Computed values

formula, space group, case, measured, functional, remark, calculated minimum direct band gap [eV]
B3 BeSe, -, uniaxial [110] strain of +2.4%, "unstrained BeSe (zincblende, F-43m): smallest direct gap = 5.5 eV (direct gap at zone centre)", SCAN, -, 4.778
CaCN2, R-3m, at a pressure of 20 GPa, -, r2SCAN meta-GGA, -, 4.320
KO3Br, R3m, (0001) in-plane biaxial strain of +2.4%, -, HSE06 hybrid DFT, "doubtful: the step to a band edge, which was taken from another method's bands, may not hold here", 5.310
antifluorite Na2Se, -, -, -, GLLB-SC, -, 4.822